| compound | space group | system | method | remark | result |
|---|---|---|---|---|---|
| Ba3Pt7Ga2 (100) | C2/m | slab thickness = 13.8 Å | DFT (r2SCAN) | - | density of states within about 0.2 eV of the Fermi level 0.391 states/eV per atom |
| Ag4Cu | - | (001)-oriented film, approximately 11 Å in thickness, {103}-oriented in the parent tetragonal frame, gold in place of the outermost silver | DFT (PBEsol) | - | density of states within about 0.2 eV of the Fermi level 0.292 states/eV per atom |
| CaNi2Cu4 (101) | I4/mmm | slab thickness = 3.8 Å | DFT (r2SCAN) | doubtful | density of states within about 0.2 eV of the Fermi level 0.672 states/eV per atom |
| Nb2Mo3 | R-3m | - | r2SCAN+rVV10 | - | density of states within about 0.2 eV of the Fermi level 0.531 states/eV per atom |
| Pd4Cu3In2 | C2/m | (010) surface, 4.0 Å film | DFT (r2SCAN) | - | density of states within about 0.2 eV of the Fermi level 0.504 states/eV per atom |
| Sc2PtPd (110) | Fm-3m | slab thickness = 9.2 Å | r2SCAN+SOC | doubtful | density of states within about 0.2 eV of the Fermi level 0.546 states/eV per atom |
| Ti2Si (10-10) | P-62m | slab thickness = 11.8 Å | DFT (PBEsol) | - | density of states within about 0.2 eV of the Fermi level 0.960 states/eV per atom |
| Nb2RuTe4 | - | (110)-oriented film, thickness t ≈ 11 Å (ordered-cell indices), Se substitution at the outermost Te sites | DFT (r2SCAN) | - | density of states within about 0.2 eV of the Fermi level 0.315 states/eV per atom |
| ScPdAuZn (110) | F-43m | slab thickness = 13.5 Å | DFT (PBEsol) | - | density of states within about 0.2 eV of the Fermi level 0.526 states/eV per atom |
| CrCuAl | P4/nmm | - | HSE12s | - | density of states within about 0.2 eV of the Fermi level 0.285 states/eV per atom |
| La6Ag2Zn | P-3m1 | (11-20) surface, 10.9 Å film | DFT (PBEsol) | - | density of states within about 0.2 eV of the Fermi level 1.235 states/eV per atom |
| Ti2CO | - | (110)-oriented film, roughly 8 angstroms thick | DFT (PBEsol) | - | density of states within about 0.2 eV of the Fermi level 0.480 states/eV per atom |
| Ti2Rh | I4/mmm | - | HSEsol | - | density of states within about 0.2 eV of the Fermi level 0.319 states/eV per atom; mean Fermi velocity 5.477 10⁵ m/s |
| TaSn2 (100) | Fddd | slab thickness = 5.6 Å | DFT (r2SCAN) | - | density of states within about 0.2 eV of the Fermi level 0.601 states/eV per atom |
| YMnPdSi2 | I-4m2 | - | DFT (PBEsol) | - | density of states within about 0.2 eV of the Fermi level 0.639 states/eV per atom; shear modulus (Hill average) 85.36 GPa; Young's modulus (Hill average) 215.6 GPa; elastic constant C11 246.3 GPa; elastic constant C12 106.5 GPa; elastic constant C13 103.2 GPa |
| BaPt4In6 | I-42m | (001) surface, 10.0 Å film | r2SCAN+SOC | doubtful | density of states within about 0.2 eV of the Fermi level 0.633 states/eV per atom |